Simulation summary

CoFe2Mn (space group #99) / PET-OMat-S (machine-learned potential) / lowest Γ-point phonon frequency excluding acoustic modes (imaginary reported as negative): 196.7 cm⁻¹
Zn4SSeTe2 (space group #38), Va(Zn)× defect (next to 2 S and 2 Te), 32-atom supercell, elemental reference states / LDA (remark: doubtful: it includes the strain energy of another functional's geometry) / formation energy: 2.4 eV
FeCuI4 (space group #10) / LDA / electronic density of states near the Fermi level (within about 0.2 eV): 1.057 states/eV per atom / spin polarization near the Fermi level: -29.53 % / largest atomic spin magnetic moment: 3.453 μ_B
TiSi2O6 (space group C222), neutral Ti vacancy, 36-atom cell / PBE / net μ_spin per cell: 4 μ_B / largest atomic spin magnetic moment: 0.514 μ_B
ZrSnS3Se (space group P3m1), Sb substituting for Sn, 1 in 4 / PBE+D3(BJ) (remark: doubtful) / net μ_spin per cell: 0.089 μ_B / largest atomic spin magnetic moment: 0.014 μ_B
MnCaLi3N3 (space group #148), Sb(Ca) defect, 1 of 4 replaced / r2SCAN (remark: doubtful: it includes the strain energy of another functional's geometry) / energy of substitution: 4.3 eV
BiSbTe4 (space group #12) / PBEsol / mean atomic volume: 31 Å³ per atom
MgAg2 (space group Immm) / EAM (force field) (remark: doubtful: it relaxed to a cell whose proportions differ from the given one's by over 8%) / Voigt–Reuss–Hill shear modulus: 17.42 GPa / aggregate Young's modulus Y (VRH): 48.45 GPa / ν (Hill average): 0.391 / polycrystalline longitudinal sound velocity: 3.687 km/s / polycrystalline shear wave velocity: 1.562 km/s / Debye temperature from elastic constants: 198.4 K